Simulation summary

According to r²SCAN, rhombohedral Pt<sub>3</sub>CuSn<sub>6</sub> [R-3m, no. 166] has a formation energy of -0.39 eV atom⁻¹.